Computed values

## GaBNAs (space group P3m1)
DFT (LDA) results
DOS near E<sub>F</sub> (about ±0.2 eV): 0.224 states/eV per atom
⟨v<sub>F</sub>⟩: 10.10 10⁵ m/s

## IrSrPb<sub>2</sub>O<sub>6</sub> (space group Fm-3m), at a pressure of 9 GPa
DFT (PBEsol) results
DOS near E<sub>F</sub> (about ±0.2 eV): 0.525 states/eV per atom

## SnSi<sub>3</sub>Ge<sub>4</sub> (space group P3m1), under biaxial strain of +1% in the (11-20) plane
DFT (PBE) results
DOS near E<sub>F</sub> (about ±0.2 eV): 0.030 states/eV per atom

## Pt<sub>2</sub>LaSi<sub>2</sub> (space group P4/nmm)
DFT (r2SCAN) results
DOS near E<sub>F</sub> (about ±0.2 eV): 0.468 states/eV per atom

## NbMoN<sub>2</sub> (space group P-6m2)
DFT (PBE) results
DOS near E<sub>F</sub> (about ±0.2 eV): 0.437 states/eV per atom
⟨v<sub>F</sub>⟩: 4.097 10⁵ m/s

## ZnMn<sub>6</sub>GeC<sub>2</sub> (space group P4/mmm), ε_[001] = +1%, uniaxial
DFT (PBE) results
DOS near E<sub>F</sub> (about ±0.2 eV): 0.731 states/eV per atom
spin polarization near E<sub>F</sub>: -38.68 %
largest on-site spin moment: 1.601 μB

## FePtNi6 (space group P4/mmm)
revPBE results
DOS near E<sub>F</sub> (about ±0.2 eV): 1.180 states/eV per atom
spin polarization near E<sub>F</sub>: -65.87 %
largest on-site spin moment: 2.906 μB

## NiCoTiSi<sub>6</sub> (space group P3m1), ε_[1-100] = -1%, uniaxial
AM05 results
remark: doubtful: the average over energy may be far from the value at the Fermi level itself, and can even change the other way
DOS near E<sub>F</sub> (about ±0.2 eV): 0.247 states/eV per atom